According to HSE06 on r2SCAN geometries, 7.6×10²⁰ cm⁻³ As-doped SiC (polytype 3C, F-43m, C-site dopant fraction 1.56%) (non-SOC calculation, ordered array of neutral impurities, host at its undoped r2SCAN lattice constants) (remark: this method missed its lab check; the Fermi level is uncertain) has an E$_{F}$ relative to the VB edge of 2.508 eV.
According to LAK on r2SCAN geometries, Sn-substituted GaN (P63mc, Ga-site dopant fraction 2.08%, dopant density 9.2×10²⁰ cm⁻³) (non-SOC calculation, ordered array of neutral impurities, host at its undoped r2SCAN lattice constants) (remark: the same calculation in HSE06 missed its lab check) has an E$_{F}$ relative to the VB edge of 3.664 eV, an absorption-edge blueshift of 1.120 eV, a conduction-electron optical mass m$_{opt}$ of 0.442 m_e and an intraband plasma frequency of 1.69 eV.
According to HSE06 on r2SCAN geometries, 7.6×10²⁰ cm⁻³ As-doped SiC (polytype 3C, F-43m, Si-site dopant fraction 1.56%) (non-SOC calculation, ordered array of neutral impurities, host at its undoped r2SCAN lattice constants) (remark: this method missed its lab check) has an E$_{F}$ relative to the VB edge of 2.618 eV, a conduction-electron optical mass m$_{opt}$ of 0.334 m_e and an intraband plasma frequency of 1.77 eV.
According to r2SCAN, F-doped InGaZnO$_{4}$ (R3m, 1.56% of O sites, 7.7×10²⁰ cm⁻³) (crystal with Ga and Zn in separate layers, periodic array of neutral dopants, site beside 1 Ga and 3 Zn, at the undoped r2SCAN lattice, site symmetry 3m, no spin-orbit coupling) (remark: the same calculation in HSE06 missed its lab check; another form is close in energy, and other methods may prefer it) has an E$_{F}$ relative to the VB edge of 2.746 eV, an absorption-edge blueshift of 1.005 eV, a conduction-electron optical mass m$_{opt}$ of 0.391 m_e and an intraband plasma frequency of 1.64 eV.
At the LAK on r2SCAN geometries level, N-substituted 4H-SiC (P63mc, 2.78% of C atoms replaced, dopant density 1.3×10²¹ cm⁻³) (periodic supercell, dopant charge state q = 0, h site next to 4 Si, undoped r2SCAN cell parameters, site point group 3m, SOC not included) (remark: the same calculation in HSE06 missed its lab check; another form is close in energy, and other methods may prefer it) shows an E$_{F}$ relative to the VB edge of 3.318 eV, a conduction-electron optical mass m$_{opt}$ of 0.476 m_e and an intraband plasma frequency of 1.97 eV.
At the TASK on r2SCAN geometries level, 4.5×10²⁰ cm⁻³ P-doped SiC (polytype 3C, F-43m, Si-site dopant fraction 0.926%) (non-SOC calculation, ordered array of neutral impurities, host at its undoped r2SCAN lattice constants) (remark: the same calculation in HSE06 missed its lab check) shows an E$_{F}$ relative to the VB edge of 2.288 eV, a conduction-electron optical mass m$_{opt}$ of 0.309 m_e and an intraband plasma frequency of 1.41 eV.
According to HSE06 on r2SCAN geometries, Ga-doped ZnO (P63mc, 6.25% of Zn sites substituted, 2.6×10²¹ cm⁻³) (non-SOC calculation, ordered array of neutral impurities, host at its undoped r2SCAN lattice constants) (remark: this method missed its lab check) has an E$_{F}$ relative to the VB edge of 3.951 eV, an absorption-edge blueshift of 1.676 eV, a conduction-electron optical mass m$_{opt}$ of 0.529 m_e and an intraband plasma frequency of 2.63 eV.
According to r2SCAN, Nb-doped ZnO (P63mc, 6.25% of Zn sites substituted, 2.6×10²¹ cm⁻³) (non-SOC calculation, ordered array of neutral impurities, host at its undoped r2SCAN lattice constants) (remark: the same calculation in HSE06 missed its lab check; the Fermi level is uncertain) has an E$_{F}$ relative to the VB edge of 2.912 eV and an absorption-edge blueshift of 1.899 eV.
According to LAK on r2SCAN geometries, R3m-phase InGaZnO$_{4}$ doped on the Zn site at Al/(Al + Zn) = 11.1 at.% (1.4×10²¹ Al atoms/cm³) (Ga and Zn ordered into separate layers, periodic impurities in the neutral charge state, lattice vectors from r2SCAN before doping, SOC off) (remark: the same calculation in HSE06 missed its lab check) has an E$_{F}$ relative to the VB edge of 3.388 eV, an absorption-edge blueshift of 1.421 eV, a conduction-electron optical mass m$_{opt}$ of 0.468 m_e and an intraband plasma frequency of 2.00 eV.
At the LAK on r2SCAN geometries level, selenium-doped InP (F-43m) with a dopant concentration of 7.3×10²⁰ atoms/cm³ (3.7% of the phosphorus replaced) (neutral dopant repeated periodically, cell clamped at the dopant-free r2SCAN+rVV10 lattice, SO coupling ignored) (remark: the same calculation in HSE06 missed its lab check; the Fermi level is uncertain; the sampled k-points may miss some valleys) shows an E$_{F}$ relative to the VB edge of 2.432 eV and an absorption-edge blueshift of 0.918 eV.
At the HSE06 on r2SCAN geometries level, zinc-blende SiC (3C, F-43m) with 3.7% Bi substitution on the Si sublattice (1.8×10²¹ dopants/cm³) (non-SOC calculation, ordered array of neutral impurities, host at its undoped r2SCAN lattice constants) (remark: this method missed its lab check) shows an E$_{F}$ relative to the VB edge of 2.883 eV, a conduction-electron optical mass m$_{opt}$ of 0.374 m_e and an intraband plasma frequency of 2.57 eV.
At the TASK on r2SCAN geometries level, Si-doped InGaZnO$_{4}$ (R3m, 4% of In sites, 4.9×10²⁰ cm⁻³) (Ga and Zn ordered into separate layers, periodic impurities in the neutral charge state, lattice vectors from r2SCAN before doping, SOC off) (remark: the same calculation in HSE06 missed its lab check) shows an E$_{F}$ relative to the VB edge of 3.317 eV, an absorption-edge blueshift of 0.655 eV, a conduction-electron optical mass m$_{opt}$ of 0.372 m_e and an intraband plasma frequency of 1.35 eV.
According to r2SCAN, 7.6×10²⁰ cm⁻³ P-doped SiC (polytype 3C, F-43m, C-site dopant fraction 1.56%) (non-SOC calculation, ordered array of neutral impurities, host at its undoped r2SCAN lattice constants) (remark: the same calculation in HSE06 missed its lab check) has an E$_{F}$ relative to the VB edge of 2.071 eV, a conduction-electron optical mass m$_{opt}$ of 0.343 m_e and an intraband plasma frequency of 1.74 eV.
According to r2SCAN, tellurium-doped InP (F-43m) with a dopant concentration of 3.1×10²⁰ atoms/cm³ (1.56% of the phosphorus replaced) (neutral dopant repeated periodically, cell clamped at the dopant-free r2SCAN+rVV10 lattice, SO coupling ignored) (remark: the same calculation in HSE06 missed its lab check; the sampled k-points may miss some valleys) has an E$_{F}$ relative to the VB edge of 1.894 eV, an absorption-edge blueshift of 0.891 eV, a conduction-electron optical mass m$_{opt}$ of 0.258 m_e and an intraband plasma frequency of 1.28 eV.
At the LAK on r2SCAN geometries level, GaAs (F-43m) with Sn on 3.7% of the Ga sites (8.1×10²⁰ cm⁻³) (periodic array of neutral dopants, at the undoped r2SCAN lattice, no spin-orbit coupling) (remark: the same calculation in HSE06 missed its lab check; the sampled k-points may miss some valleys) shows an E$_{F}$ relative to the VB edge of 1.982 eV, an absorption-edge blueshift of 0.611 eV, a conduction-electron optical mass m$_{opt}$ of 0.222 m_e and an intraband plasma frequency of 2.25 eV.
At the LAK on r2SCAN geometries level, As-doped Si$_{3}$Ge (P-4m2, 3.12% of Ge sites substituted, 3.8×10²⁰ cm⁻³) (ordered alloy, neutral dopants in a periodic supercell, undoped r2SCAN lattice parameters, without SOC) (remark: the same calculation in HSE06 missed its lab check; the sampled k-points may miss some valleys) shows an E$_{F}$ relative to the VB edge of 1.135 eV, a conduction-electron optical mass m$_{opt}$ of 0.438 m_e and an intraband plasma frequency of 1.09 eV.